We ran PET-OMat-S (machine-learned potential) on La2CoSi (space group R3m) and found that its elastic constant C11 is 61.56 GPa, its elastic constant C12 is 36.27 GPa, its elastic constant C13 is 2.07 GPa, its elastic constant C33 is 11.47 GPa and its elastic constant C44 is -7.51 GPa.

We ran PET-OMat-S (machine-learned potential) on InB4P5 (space group R3m, No. 160) (remark: doubtful: the cell is unstable against strain in DFT) and found that its elastic constant C11 is 242.6 GPa, its elastic constant C12 is 51.89 GPa, its elastic constant C13 is 11.83 GPa, its elastic constant C33 is 101.0 GPa and its elastic constant C44 is -33.90 GPa.

When LiKSeO4 (space group F-43m, No. 216) is calculated with MACE-MPA-0+D3(BJ) (machine-learned potential), the elastic constant C11 is 39.66 GPa, the elastic constant C12 is 43.16 GPa and the elastic constant C44 is 12.71 GPa.

When ordered Rb0.5Na0.5Br (space group P4/nmm, No. 129) is calculated with PET-MAD-S 1.6 (machine-learned potential) (remark: doubtful: the cell is unstable against strain in DFT), the elastic constant C11 is -115.3 GPa, the elastic constant C12 is 151.6 GPa, the elastic constant C13 is 4.96 GPa, the elastic constant C33 is 25.12 GPa and the elastic constant C44 is 2.61 GPa.

When SrAg2Te2 (space group P-3m1) is calculated with optB88-vdW (remark: doubtful: the cell is unstable against strain in DFT), the elastic constant C11 is 62.32 GPa, the elastic constant C12 is 41.35 GPa, the elastic constant C13 is 33.37 GPa, the elastic constant C33 is 65.79 GPa and the elastic constant C44 is -8.53 GPa.

We ran BLYP on AuVO3 (space group R-3) (remark: doubtful: the cell is unstable against strain in DFT) and found that its elastic constant C11 is 157.8 GPa, its elastic constant C12 is 96.63 GPa, its elastic constant C13 is 59.96 GPa, its elastic constant C33 is 108.3 GPa and its elastic constant C44 is -11.49 GPa.

We ran MACE-MPA-0 (machine-learned potential) on Pt2AsTe (space group P-6m2) (remark: doubtful: the cell is unstable against strain in DFT) and found that its elastic constant C11 is 171.9 GPa, its elastic constant C12 is 134.0 GPa, its elastic constant C13 is 104.2 GPa, its elastic constant C33 is 218.2 GPa and its elastic constant C44 is -1.38 GPa.

When InPtRhMn (space group F-43m, No. 216) is calculated with PET-OMat-S (machine-learned potential) (remark: doubtful: the cell is unstable against strain in DFT), the elastic constant C11 is 135.8 GPa, the elastic constant C12 is 166.1 GPa and the elastic constant C44 is 84.10 GPa.